Computed values

Task: estimate the r²SCAN result for the (110) face of Ru-Rh-Al compound RuRh4Al5 in No. 123 (thickness t = 6.3 Å).
Answer: γ_surf 2.23 J/m2

Task: estimate the BEEF-vdW result for a Se_i (q = 0) center in ZrSe2Br2 in No. 12 (pure-element reservoirs, 30-atom supercell).
Answer: formation energy E_f 1.02 eV

Q: What does LDA give for a W_Nb center in nickel niobium phosphide (NiNbP2) in No. 194 (on 1 of 8 sublattice sites)?
A: The energy of substitution is 0.96 eV.

Q: What does r²SCAN give for a Cu_Mn center in manganese aluminum fluoride (MnAlF5) in No. 63 (on 1 of 6 sublattice sites)?
A: The length of lattice vector a is 3.581 angstrom, the lattice constant b is 9.819 angstrom, the unit-cell edge length c is 9.467 angstrom, the mean dopant-site bond length (CN = 6) is 2.092 angstrom and the lattice volume change on a per-atom basis is -1.180 %.

Q: What does HSE06 give for Hf substituting for Mo in Ti2MoPd in P4/mmm (1 in 8)?
A: The average DOS within approximately ±0.4 eV of the Fermi level is 0.503 states/eV per atom.

Task: estimate the LDA result for the (110) surface of SrZrPd2 in P4/mmm (7.2 Å film) (remark: doubtful).
Answer: average DOS within approximately ±0.2 eV of the Fermi level 0.625 states/eV per atom

Q: What does GGA-PBEsol give for magnesium nickel silicide (Mg2NiSi) in No. 194?
A: The calculated bandgap energy is 0.00 eV.

Q: What does rVV10 give for a two-dimensional crystal of manganese platinum sulfide (Mn3PtS8) in No. 166 (2 monolayers)?
A: The EA is 5.87 eV.